We ran HSE06-D3(BJ)//r²SCAN+rVV10 on the reaction CdCl* + F* + HCl(g) → CdCl2* + HF(g) at a top Cd atom (originally bonded to 7 F) on CdF2(111) surface (1.50 nm² cell) (remark: not checked against measurements) and found that its ΔE of ligand uptake is -0.86 eV. When the reaction Zr(OiPr)3* + F* + iPrOH(g) → Zr(OiPr)4* + HF(g) at the added Zr atom (originally bonded to 6 F) on β-ZrF4(100) with one added ZrF4 unit (1.54 nm² cell) is calculated with ωB97M-V//r²SCAN+rVV10 (remark: not checked against measurements; a state may be metastable), the ΔE of ligand uptake is -0.02 eV. We ran rev-vdW-DF2//r²SCAN+rVV10 on the reaction GaI* + F* + HI(g) → GaI2* + HF(g) at the added Ga atom (originally bonded to 6 F) on GaF3(01-12) carrying one additional GaF3 formula unit (2.01 nm² cell) (remark: not checked against measurements) and found that its ΔE of ligand uptake is -0.46 eV. We ran r²SCAN+rVV10 on the reaction Zr(CH3COO)3* + CH3COOH(g) → Zr(CH3COO)4* + H* (on O) at a top Zr atom (originally bonded to 6 O) on pristine monoclinic ZrO2(-111) (1.33 nm² cell) (remark: not checked against measurements; a state may be metastable) and found that its ΔE of ligand uptake is -0.52 eV. When the reaction NiBr* + F* + HBr(g) → NiBr2* + HF(g) at a top Ni atom (originally bonded to 5 F) on NiF2(110) surface (1.20 nm² cell) is calculated with ωB97M-V//r²SCAN+rVV10 (remark: not checked against measurements; a state may be metastable), the ΔE of ligand uptake is -0.50 eV. We ran r²SCAN+rVV10 on the reaction Sc(NH2)2* + F* + NH3(g) → Sc(NH2)3* + HF(g) at a top Sc atom (originally bonded to 5 F) on 5-fold site on the ScF3(100) surface (1.62 nm² cell) (remark: not checked against measurements; a state may be metastable; includes a rearrangement of the surface) and found that its ΔE of ligand uptake is 1.49 eV. When the reaction Al(CF3COO)* + F* + CF3COOH(g) → Al(CF3COO)2* + HF(g) at a top Al atom (originally bonded to 6 F) on alpha-AlF3 (01-12), 6-fold coordinated site (1.92 nm² cell) is calculated with ωB97M-V//r²SCAN+rVV10 (remark: not checked against measurements; a state may be metastable), the ΔE of ligand uptake is -0.10 eV. We ran HSE06-D3(BJ)//r²SCAN+rVV10 on the reaction Hf* + F* + Ga(NMe2)3(g) → Hf(NMe2)* + GaF(NMe2)2(g) at a top Hf atom (originally bonded to 6 F) on HfOF2 in the amorphous phase (1.39 nm² cell) (remark: not checked against measurements; one site of one small amorphous model) and found that its ΔE of ligand uptake is 0.06 eV. When the reaction Al(CH3COO)2* + F* + CH3COOH(g) → Al(CH3COO)3* + HF(g) at a top Al atom (originally bonded to 3 O and 3 F) on fluorinated α-Al2O3(0001) with 15.3 F/nm² (1.37 nm² cell) is calculated with RPBE//r²SCAN+rVV10 (remark: not checked against measurements), the ΔE of ligand uptake is 0.64 eV. We ran RPBE//r²SCAN+rVV10 on the reaction Ga* + Cl* + H(Me2amd)(g) → Ga(Me2amd)* + HCl(g) (Me2amd = N,N'-dimethylacetamidinate) at a top Ga atom (originally bonded to 3 N and 2 Cl) on GaN(0001) with 75 % Cl coverage relative to top-layer Ga (1.05 nm² cell) (remark: not checked against measurements; the polar slab has an unscreened field) and found that its ΔE of ligand uptake is 1.87 eV. When the reaction Sn(OCH3)* + F* + Si(CH3)3(OCH3)(g) → Sn(OCH3)2* + SiF(CH3)3(g) at a top Sn atom (originally bonded to 6 F) on SnF4(001) surface (1.65 nm² cell) is calculated with ωB97M-V//r²SCAN+rVV10 (remark: not checked against measurements), the ΔE of ligand uptake is -0.39 eV.